First-principles data

Calculations on In4P3Sb (#25) with GGA-PBEsol yield an energy of formation of -0.15 eV per atom.
Calculations on BaMg2Cu2 (#139) with r²SCAN yield an energy of formation of -0.01 eV per atom.
With optB86b-vdW, we obtain for Cd4HgS4Se (#160) (remark: doubtful: it includes the strain energy of another functional's geometry) an energy of formation of -0.57 eV per atom.
Calculations on Au3Cu (#65) with r2SCAN+D3(BJ)-ATM+SOC yield an energy of formation of 0.01 eV per atom. Measurements on Au3Cu (phase not stated) find a formation enthalpy of -16.1 kJ/mol (298 K).
Calculations on LaYSbC2 (I4mm) with LDA (remark: doubtful: it includes the strain energy of another functional's geometry) yield an energy of formation of 0.36 eV per atom.
Calculations on TaPt8 (I4/mmm) with rev-vdW-DF2 (remark: doubtful: it includes the strain energy of another functional's geometry) yield an energy of formation of -0.43 eV per atom.
Calculations on HfZrMn2Fe2P4 (#21) with AM05 yield an energy of formation of -1.01 eV per atom.
Calculations on Ce2NBi (#129) with MACE-MPA-0 (machine-learned potential) yield an energy of formation of -1.17 eV per atom.
Calculations on Ca3Hg2Ga (#123) with LDA yield an energy of formation of -0.63 eV per atom.
Calculations on Pd2Ag2Al (#139) with optB88-vdW yield an energy of formation of -0.48 eV per atom.
Calculations on Heusler TiRu2Sn with SevenNet-l3i5 (machine-learned potential) yield an energy of formation of -0.59 eV per atom.
With r²SCAN, we obtain for TaTi2CN2 (#8) an energy of formation of -1.12 eV per atom.
With PET-OMat-S (machine-learned potential), we obtain for YZn2Ge (#38) an energy of formation of -0.42 eV per atom.
With SG4, we obtain for Rb2SiSe3 (#2) (remark: doubtful: it includes the strain energy of another functional's geometry) an energy of formation of -0.93 eV per atom.
Calculations on MoTa2VC2 (#6) with HSE06 (remark: doubtful: it includes the strain energy of another functional's geometry) yield an energy of formation of -0.57 eV per atom.
Calculations on Ir2MnGa (#123) with MACE-MPA-0 (machine-learned potential) yield an energy of formation of -0.33 eV per atom.
Calculations on W8SiGe3 (P422) with MACE-MPA-0 (machine-learned potential) yield an energy of formation of 0.15 eV per atom.
With HSE06, we obtain for Ti5Rh3 (P4/mmm) (remark: doubtful: it includes the strain energy of another functional's geometry) an energy of formation of -0.80 eV per atom.
Calculations on ZrCo5 (#216) with MS1 yield an energy of formation of -0.27 eV per atom.
With PBEsol+D3(BJ), we obtain for KCl2 (I4/mmm) an energy of formation of -1.67 eV per atom.
Calculations on Ga5Al2P4As3 (R3m) with r²SCAN yield an energy of formation of -0.54 eV per atom.
With HSE06, we obtain for zirconium monosilicide (#216) (remark: doubtful: it includes the strain energy of another functional's geometry) an energy of formation of 0.40 eV per atom. In experiments on ZrSi (phase not stated), the formation enthalpy is -155 kJ/mol, or -0.802 eV/atom (298 K).
Calculations on W2P (#140) with PET-OMat-S (machine-learned potential) yield an energy of formation of -0.03 eV per atom.
With HSE06, we obtain for CsNaS (#129) an energy of formation of -1.15 eV per atom.